First-principles data

According to r2SCAN, F on As's site in zinc-blende GaAs (F-43m) has a minimum F–Ga interatomic distance in charge state +2 of 2.05 Å, a Δr(F) from the lattice site, q = +2 of 0.80 Å, a minimum F–Ga interatomic distance in charge state 0 of 2.04 Å and a Δr(F) from the lattice site, q = 0 of 1.11 Å.
At the HSE06 level, interstitial F in zinc-blende GaSb (F-43m) shows a minimum F–Ga interatomic distance in charge state +1 of 1.94 Å.